DFT results

NbS$_2$, sheet, at the lattice parameters of VS$_2$ | DFT (PBEsol) (remark: without LO-TO splitting) | ω$_{max}$(Γ) 430 cm-1
HfMoTe4 (P-6m2), on the lattice of TiMoTe4 | DFT (PBE) | density of states within about 0.2 eV of the Fermi energy 0.316 states/eV per atom